Calculated properties

DFT (r2SCAN) gives URh2Ge2 [I4/mmm] a states at Fermi level with spin-orbit coupling of 0.78 per eV per atom.

DFT (r2SCAN) predicts that Ni3MgLa2Sb4 [P-4m2, #115] has a states at Fermi level with spin-orbit coupling of 0.35 per eV per atom.

DFT (r2SCAN) predicts that CaScAu4 [P4/mmm] has a states at Fermi level with spin-orbit coupling of 0.46 per eV per atom.

DFT (r2SCAN) predicts that GaZnAu3Cu [P21/m, #11] has a states at Fermi level with spin-orbit coupling of 0.25 per eV per atom.

DFT (r2SCAN) predicts that NbTa2Zr [P4/mmm, #123] has a states at Fermi level with spin-orbit coupling of 1.37 per eV per atom and a cohesive energy with spin-orbit coupling of 6.65 eV/atom.

DFT (r2SCAN) predicts that AgAu6Ge [P4/mmm] has a states at Fermi level with spin-orbit coupling of 0.33 per eV per atom.

DFT (r2SCAN) predicts that AuNi2Nb2 [P4/mbm, #127] has a states at Fermi level with spin-orbit coupling of 0.79 per eV per atom.

DFT (r2SCAN) predicts that AlAu3Ca2Ge4 [P-4m2, #115] has a states at Fermi level with spin-orbit coupling of 0.23 per eV per atom.

DFT (r2SCAN) gives CuIr4Y2P3 [P-4m2, #115] a states at Fermi level with spin-orbit coupling of 0.32 per eV per atom and a cohesive energy with spin-orbit coupling of 5.75 eV/atom.

DFT (r2SCAN) gives La3Hf2N6 [I4/mmm] a states at Fermi level with spin-orbit coupling of 0.24 per eV per atom and a cohesive energy with spin-orbit coupling of 6.36 eV/atom.

DFT (r2SCAN) gives ZnIrY [Cmcm, #63] a states at Fermi level with spin-orbit coupling of 0.48 per eV per atom and a cohesive energy with spin-orbit coupling of 4.70 eV/atom.

r2SCAN+rVV10 predicts that UInAgTe3 [Cmcm, #63] has a states at Fermi level with spin-orbit coupling of 0.39 per eV per atom.